Simulation summary

r²SCAN predicts that Mn3HgS3Te in Pmm2 (remark: not the ground state; without LO-TO splitting) has a highest phonon wavenumber at q = 0 (without LO–TO splitting) of 286 cm-1.
AM05 predicts that BaMnGa2Ge in P4/mmm (remark: without LO-TO splitting) has a highest phonon wavenumber at q = 0 (without LO–TO splitting) of 348 cm-1.